crystal, space group, theory, abs(ΔEf(RPA) − ΔEf(DFT)) [eV atom⁻¹]
SrPdSb, #62, derived from ABINIT (r²SCAN) and from the RPA on formation and cohesion (on r²SCAN's orbitals), 0.028
Mg2C, Fm-3m, derived from our DFT code (r²SCAN) and from the RPA on formation and cohesion (on r²SCAN's orbitals), 0.081
TiV2, P-3m1, derived from our DFT code (r²SCAN) and from the RPA on formation and cohesion (on r²SCAN's orbitals), 0.145
rutile-type iridium oxide, -, derived from our DFT code (r²SCAN) and from the RPA on formation and cohesion (on r²SCAN's orbitals), 0.149
AlB2 (aluminum diboride), #191, derived from our DFT code (r²SCAN) and from the RPA on formation and cohesion (on r²SCAN's orbitals), 0.01
BaAl2O4, P6322, derived from our DFT code (r²SCAN) and from the RPA on formation and cohesion (on r²SCAN's orbitals), 0.067